r2SCAN+rVV10 run on hydroxylated α-cristobalite SiO₂(101) (single silanols, 4.9 OH/nm²), band of the bend of CH bonded to two C and Hf (the 2nd highest in wavenumber of 6 such; 2 modes per cell) at the reacting site after the step O-H* + HfCp2Cl2 → O-Hf(C5H5)2Cl* + HCl, 1.6 nm² cell (remark: not checked against measurements; the product may have lower forms) finished: IR intensity per cell with the field normal to the surface = 0.1 km/mol